[HSE06] Sr₂LaTaO₆ in C2/m, monoclinic, -3% biaxial strain in the (001) plane, other dimensions held: calculated band gap = 5.14 eV